At the RPBE level, W diffusion along the (11-21)[1-100] symmetric tilt grain boundary in hcp Ru (remark: the same calculation in r2SCAN missed its lab check) shows an energy of substitutional W above the most favourable W configuration there of 0.00 eV and an energy of the W–vacancy complex on Ru sites above the most stable W configuration there of 1.67 eV.